Computed values

r2SCAN predicts that V3GaC2 [P63/mmc] has a pressure coefficient of the highest-frequency mode of 2.6 cm-1/GPa, a Grüneisen constant of the highest-frequency vibration of 0.81, a minimum mode Grüneisen parameter γ_min (ω ≥ 50 cm-1) of 0.78 and a bulk modulus of elasticity of 215 GPa.